formula; case; theory; remark; O 1s binding energy shift without final-state effects, relative to the O average in the defect-free film [eV]; initial-state O 1s core-level binding energy shift relative to the same atom in the defect-free structure [eV]
low-density amorphous structure of InGaZnO4 at 5.53 grams per cubic centimetre; "O atom (bonded to 2 In and 1 Ga; 2.50 Å from the defect) at interstitial H (charge +1; as a hydroxyl; nearest metals In at 2.6 Å, Zn at 2.7 Å, In at 2.8 Å, Ga at 3.0 Å and In at 3.1 Å)"; DFT-r2SCAN; "not checked against measurements; a learned potential made the glass; without the cell's charged background, about 0.2 eV higher per unit of positive charge; with the core hole its sign may differ"; -0.45; 0.07